* C11H14ClNO in No. 2: r2SCAN with spin–orbit coupling valence spin splitting 0.00 meV, valence spin splitting coefficient α 0.00 eV Å, conduction spin splitting 0.00 meV, conduction spin splitting coefficient α 0.00 eV Å
* Zr2ON2 in No. 1: r2SCAN with spin–orbit coupling valence spin splitting 16 meV, conduction spin splitting 0.00 meV
* C14H10O2 in No. 2: r2SCAN with spin–orbit coupling valence spin splitting 0.00 meV, valence spin splitting coefficient α 0.00 eV Å, conduction spin splitting 0.00 meV, conduction spin splitting coefficient α 0.00 eV Å
* RhAsS in No. 198: r2SCAN with spin–orbit coupling valence spin splitting 57 meV, conduction spin splitting 22 meV
* Ag3TeF7 in No. 36: r2SCAN with spin–orbit coupling valence spin splitting 33 meV, valence spin splitting coefficient α 0.18 eV Å, conduction spin splitting 29 meV, conduction spin splitting coefficient α 0.12 eV Å
* K3In(IO3)6 in No. 2: r2SCAN with spin–orbit coupling valence spin splitting 0.00 meV, valence spin splitting coefficient α 0.00 eV Å, conduction spin splitting 0.00 meV, conduction spin splitting coefficient α 0.00 eV Å
* SnNb(PO4)3 in No. 161: r2SCAN with spin–orbit coupling valence spin splitting 0.00 meV, conduction spin splitting 0.00 meV
* SrPH in No. 11: r2SCAN with spin–orbit coupling valence spin splitting 0.00 meV, valence spin splitting coefficient α 0.00 eV Å, conduction spin splitting 0.00 meV, conduction spin splitting coefficient α 0.00 eV Å
* Pb2HgO2I2 in No. 12: r2SCAN with spin–orbit coupling valence spin splitting 0.00 meV, valence spin splitting coefficient α 0.00 eV Å, conduction spin splitting 0.00 meV, conduction spin splitting coefficient α 0.00 eV Å
* Ga(NO2)(NO3)4 in No. 82: r2SCAN with spin–orbit coupling valence spin splitting 0.00 meV, conduction spin splitting 0.00 meV
* magnesium tantalum nitride (MgTa2N4) in No. 63: r2SCAN with spin–orbit coupling valence spin splitting 0.00 meV, valence spin splitting coefficient α 0.00 eV Å, conduction spin splitting 0.00 meV, conduction spin splitting coefficient α 0.00 eV Å
* TlS3Cl in No. 2: r2SCAN with spin–orbit coupling valence spin splitting 0.00 meV, valence spin splitting coefficient α 0.00 eV Å, conduction spin splitting 0.00 meV, conduction spin splitting coefficient α 0.00 eV Å
* cesium thallium indium bromide (Cs2Tl3InBr6) in No. 12: r2SCAN with spin–orbit coupling valence spin splitting 0.00 meV, valence spin splitting coefficient α 0.00 eV Å, conduction spin splitting 0.00 meV, conduction spin splitting coefficient α 0.00 eV Å
* potassium lead bromide (K2Pb3Br8) in No. 12: r2SCAN with spin–orbit coupling valence spin splitting 0.00 meV, valence spin splitting coefficient α 0.00 eV Å, conduction spin splitting 0.00 meV, conduction spin splitting coefficient α 0.00 eV Å
* sodium strontium gallium phosphide (NaSr2GaP3) in No. 12: r2SCAN with spin–orbit coupling valence spin splitting 0.00 meV, valence spin splitting coefficient α 0.00 eV Å, conduction spin splitting 0.00 meV, conduction spin splitting coefficient α 0.00 eV Å
* BaNiSc2S4 in Cmcm: r2SCAN with spin–orbit coupling valence spin splitting 0.00 meV, valence spin splitting coefficient α 0.00 eV Å, conduction spin splitting 0.00 meV, conduction spin splitting coefficient α 0.00 eV Å
* La3AlO6 in Cmc21: r2SCAN with spin–orbit coupling valence spin splitting 12 meV, valence spin splitting coefficient α 0.13 eV Å, conduction spin splitting 0.00 meV
* francium sodium thallium chloride (Fr2NaTlCl6) in No. 225: r2SCAN with spin–orbit coupling valence spin splitting 0.00 meV, valence spin splitting coefficient α 0.00 eV Å, conduction spin splitting 0.00 meV, conduction spin splitting coefficient α 0.00 eV Å
* RbBSe3 in P21/c: r2SCAN with spin–orbit coupling valence spin splitting 0.00 meV, valence spin splitting coefficient α 0.00 eV Å, conduction spin splitting 0.00 meV, conduction spin splitting coefficient α 0.00 eV Å
* Cs2Si(OH)6 in No. 148: r2SCAN with spin–orbit coupling valence spin splitting 0.00 meV, valence spin splitting coefficient α 0.00 eV Å, conduction spin splitting 0.00 meV, conduction spin splitting coefficient α 0.00 eV Å
* yttrium gallium zirconium oxide (Y3Ga5ZrO14) in No. 150: r2SCAN with spin–orbit coupling valence spin splitting 3 meV, conduction spin splitting 0.00 meV
* potassium silver zinc fluoride (KAg2ZnF5) in No. 71: r2SCAN with spin–orbit coupling valence spin splitting 0.00 meV, valence spin splitting coefficient α 0.00 eV Å, conduction spin splitting 0.00 meV, conduction spin splitting coefficient α 0.00 eV Å
* NbBr3F6 in No. 2: r2SCAN with spin–orbit coupling valence spin splitting 0.00 meV, valence spin splitting coefficient α 0.00 eV Å, conduction spin splitting 0.00 meV, conduction spin splitting coefficient α 0.00 eV Å
* Li2(OH)Cl (dilithium hydroxide chloride) in No. 99: r2SCAN with spin–orbit coupling valence spin splitting 0.00 meV, conduction spin splitting 0.00 meV